First-principles data

a free-standing (001) film of 4 cation layers cut from α-PbO2-type (Pbcn) TiO2, indexed on a 4.5 × 5.5 × 4.9 Å cell, bare / r2SCAN on r2SCAN+rVV10 geometries (remark: not checked against measurements; these methods wrongly put other TiO2 phases below rutile) / relative energy with respect to the bulk rutile phase (P42/mnm) 476.8 meV per cation / parent-crystal energy referenced to the bulk P42/mnm rutile phase -19.5 meV per cation